Computed values

- SrCaTi2O6 (Cmcm): r2SCAN energy of formation -3.44 eV per atom